DFT results

Calculations on Rb4PbP2Se8 (Ibam) with r2SCAN+rVV10 yield an electron density of states mass of 2.2 m_e, an effective density of conduction states at 300 K of 8e+19 per cm³, a distance to the next conduction band of 0.01 eV, a hole mass of 4.0 m_e, a hole density of states mass of 4.5 m_e and an effective density of valence states at 300 K of 2.4e+20 per cm³.